Simulation summary

At the BEEF-vdW level, a neutral Cu monovacancy (7-fold site) in ordered YCuGe0.5Sn0.5 (P3m1, trigonal) (24 atoms/cell) shows an electronic density of states near the Fermi level (within about 0.4 eV) of 0.293 states/eV per atom.
At the r2SCAN level, W4TaZr (P63mc, hexagonal) shows a formation energy of -0.02 eV/atom.
At the HSE06 level, the (110) face of In4Ag (I4/mmm, tetragonal) (t_film = 7.0 Å) shows a theoretical energy band gap of 0.00 eV.
According to PBEsol, a Re atom occupying a Mo lattice site in Co12Mo2WTa (P-6m2, hexagonal) (substitution level 1/6) has a substitution energy E_sub of 0.11 eV.
According to rev-vdW-DF2, a Br atom occupying an O lattice site (site 3 of 3) in magnesium selenate (MgSeO4) (Pnma, orthorhombic) (substitution level 1/32) (remark: doubtful: it includes the strain energy of another functional's geometry) has a substitution energy E_sub of 3.28 eV.
At the DD-PBE0 level, a Ge atom occupying a N lattice site in La4NS3Cl3 (P63mc, hexagonal) (substitution level 1/4) shows a theoretical largest spacing between adjacent energy levels near the Fermi level of 1.415 eV, a theoretical highest occupied to lowest unoccupied eigenvalue gap of 0.997 eV, a total spin moment m_s of the cell of 1 μB and a maximum site-projected spin moment of 0.295 μB.
At the EAM (force field) level, the (001) surface of CoPt5Ni6 (Immm) (5.6 Å film) shows a surface energy σ of 2.52 J/m^2.
At the HSE06 level, ZnHg4CdS6 (Cm, monoclinic) shows an a-axis length of 7.136 Å, a lattice parameter b of 12.37 Å, a c lattice constant of 7.140 Å, a mass density of 6.552 g cm⁻³, an average nearest-neighbor distance of 2.471 Å and a β angle of the conventional unit cell of 109.4 °.
According to r2SCAN+SOC, the (10-10) face of Sn3PtRu2Mg3 (P-62m, hexagonal) (t_film = 19.4 Å) (remark: doubtful: it includes the strain energy of another functional's geometry) has a surface energy σ of 1.17 J/m^2.
At the PBEsol+SOC level, Sn3GeC4 (P-43m) shows a theoretical energy band gap of 1.16 eV.
At the r2SCAN level, the (010) face of Bi2AgS3F (P21/m, monoclinic) (t_film = 3.9 Å) shows an average nearest-neighbor distance of 2.369 Å, a separation of the film's two opposite outermost atomic planes of 3.062 Å and a shortest nearest-neighbor distance of 2.172 Å.
According to rVV10, NbSeTe (R3m, rhombohedral) has a formation energy of -0.58 eV/atom.
According to r2SCAN, Co6TiP4 (P-6m2, hexagonal) has an a-axis length of 6.429 Å and a c lattice constant of 3.370 Å.
According to LDA, a P atom occupying a N lattice site (site 1 of 2) in Zr3CN2 (P-6m2, hexagonal) (substitution level 1/12) (remark: doubtful: it includes the strain energy of another functional's geometry) has a substitution energy E_sub of 3.52 eV.
At the PBEsol level, the (10-10) face of TlBaSb (P63mc, hexagonal) (t_film = 12.6 Å) shows an ionization potential of 3.24 eV.
According to PET-MAD-S 1.6 (machine-learned potential), SnIrSe (P21/c, monoclinic) has a volume per atom of 20.3 Å³/atom.